{"compound": "PuOs₂Si₂", "space_group": "#139", "method": "PBEsol+SOC", "DOS near EF (about ±0.2 eV) [states/eV per atom]": 1.523, "highest spin magnetic moment among all atomic sites [Bohr magnetons]": 4.334, "largest absolute orbital contribution to an atom's magnetic moment [Bohr magnetons]": 2.709}
{"compound": "FeZn₂", "space_group": "#141", "system": "(0 0 1) slab, 10.9 Å film", "method": "HSEsol", "theoretical energy gap [eV]": 0.00}
{"compound": "L12 PtNi3", "space_group": "Pm-3m", "system": "Fe substituting for Pt, 1 in 8", "method": "AM05", "DOS near EF (about ±0.4 eV) [states/eV per atom]": 1.480, "near-EF spin polarization [%]": -51.74, "net spin magnetic moment per cell [Bohr magnetons]": 21.47, "highest spin magnetic moment among all atomic sites [Bohr magnetons]": 2.886}
{"compound": "ScCo₄Al₈", "space_group": "#71", "system": "lead substituting for aluminum (next to 5 Al, 4 Co and 1 Sc), 1 in 16", "method": "LDA", "DOS near EF (about ±0.4 eV) [states/eV per atom]": 0.709}
{"compound": "InGa₂AsSb₂", "space_group": "#44", "system": "(0 1 0) slab, 12.9 Å film", "method": "HISS", "electron affinity (EA) [eV]": 3.91}
{"compound": "PbFCl-type EuOCl", "space_group": "P4/nmm", "system": "N substituting for O, 1 in 8", "method": "r2SCAN", "DOS near EF (about ±0.4 eV) [states/eV per atom]": 0.610, "near-EF spin polarization [%]": 99.99, "net spin magnetic moment per cell [Bohr magnetons]": 47, "highest spin magnetic moment among all atomic sites [Bohr magnetons]": 6.135}
{"compound": "SnPt₃S₄Se₄", "space_group": "#8", "system": "neutral sulfur-on-platinum antisite (next to 3 S and 3 Se), 36-atom cell, from the pure elements", "method": "LDA", "remark": "doubtful: it includes the strain energy of another functional's geometry", "formation energy E_f [eV]": 1.94}
{"compound": "Nb2IrSi2", "space_group": "C2/m", "system": "neutral H interstitial, 30-atom cell, from the pure elements", "method": "r2SCAN", "formation energy E_f [eV]": 0.13}
{"compound": "Ba₃Au₂Ge₄", "system": "(001)-cut slab, about 9 Å thick (on the ordered crystal's own axes), with La for the outermost Ba", "method": "TM", "DOS near EF (about ±0.2 eV) [states/eV per atom]": 0.794}
{"compound": "Hf₄Cr₃C₂N₅", "space_group": "#160", "system": "sulfur substituting for nitrogen (site 1 of 5), 6.67% S", "method": "TASK", "remark": "doubtful: the cells may differ in a second way, such as a distortion that only some of them made, so their differences needn't come from the stated change", "DOS near EF (about ±0.4 eV) [states/eV per atom]": 0.314, "near-EF spin polarization [%]": 54.81, "net spin magnetic moment per cell [Bohr magnetons]": 26.65, "highest spin magnetic moment among all atomic sites [Bohr magnetons]": 3.218}
{"compound": "Cs₃GaAs₂", "space_group": "#15", "method": "r2SCAN+D3(BJ)", "remark": "doubtful: it includes the strain energy of another functional's geometry", "formation energy [eV atom⁻¹]": -0.57}
{"compound": "AuCuIn", "space_group": "#139", "method": "PBEsol", "B0 [GPa]": 113}